compound	symmetry	case	functional	remark	result
InGaZnO4	P2/m	N on O's site next to N on O's site, Ga and Zn ordered in rows, charge +1, Ci but nearly C2h symmetry	RPBE at r²SCAN's lattice	the defect has a further local mode, which wasn't calculated	N-N bond distance at the defect site 1.412 Å
Si(100)-(2×1) with the dangling bond of every dimer atom saturated by one F	-	N atom (in N2, which has no bond to the surface; bonded to N; one of 2 alike) of reacted N2O (split into N2 (with no bond to the surface) and O (on Si)), coverage 0.85 × 10¹⁴ cm⁻²	r²SCAN+rVV10	other products may be lower	N–N bond length 1.09 Å; Δz above the uppermost heavy atom of the adsorbate-free surface 2.3 Å
monoclinic ZrO2	P21/c	N on O's site next to N on O's site, charge +3, at a 3-fold site of O, C1 symmetry	RPBE at r²SCAN's lattice	-	N-N bond distance at the defect site 1.184 Å
bare Ru(0001) surface	-	N atom (bonded to N and O, and to Ru of the surface) of intact adsorbed N2O, coverage 0.99 × 10¹⁴ cm⁻²	r²SCAN+rVV10	at best metastable, as a reacted form is lower	N–N bond length 1.36 Å; r(N-O) 1.37 Å; N–Ru bond length to the surface 2.13 Å; Δz above the uppermost heavy atom of the adsorbate-free surface 2.0 Å